transition-state theory on r2SCAN+rVV10 predicts that tricarbonyl(trimethylenemethane)ruthenium adsorbed on a full inhibitor layer of CF3C2H4SH (bound by CF3C2H4SH → C3H4SF3* + ½ H2; 5.6 per nm²), less one molecule per cell, on bare TiN(100) slab (1.78 nm² cell, gas at 10 Pa) (remark: not checked against measurements; its electronic state is in doubt; with estimated vibrations) has a lg θeq for molecular adsorption at 250 °C, with no reactions considered of -8.3.
rev-vdW-DF2//r2SCAN+rVV10 predicts that MoO2Cl2 adsorbed on a full inhibitor layer of aniline (bound by aniline + OH* → C6H6N* + H2O; 4.6 per nm²) on hydroxylated m-HfO2(-111) (2.3 terminal OH/nm², 2.3 bridging OH/nm²) (1.31 nm² cell) (remark: not checked against measurements) has an adsorption energy for molecular (undissociated) adsorption, negative if favorable of -0.27 eV.
r2SCAN+rVV10 predicts that the reaction O-[C3H9Si]* + Cu(dmap)2 → O-Cu(dmap)* + [C3H9Si]dmap (Cu(dmap)2 = bis(1-dimethylamino-2-propoxo)copper) at a full inhibitor layer of (dimethylamino)trimethylsilane (bound by SiMe3(NMe2) + H* → SiC3H9* + C2H7N; 2.8 per nm²) on amorphous SiO2 with 4.1 OH per nm² (1.45 nm² cell) (remark: an unconfirmed saddle; one patch of a glass that a learned potential made; the slab has a lower form) has a Bader partial charge on the reacting Si atom in the transition-state structure of 3.03 e and a Bader partial charge on the reacting Cu atom in the transition-state structure of 1.09 e.
optB88-vdW//r2SCAN+rVV10 gives tricarbonyl(trimethylenemethane)ruthenium adsorbed on a full inhibitor layer of butyl(dimethylamino)dimethylsilane (bound by SiMe2(nBu)(NMe2) → SiC8H20N* + ½ H2; 1.3 per nm²) on clean (111) facet of Cu (1.48 nm² cell) (remark: not checked against measurements) an adsorption energy for molecular (undissociated) adsorption, negative if favorable of -0.84 eV.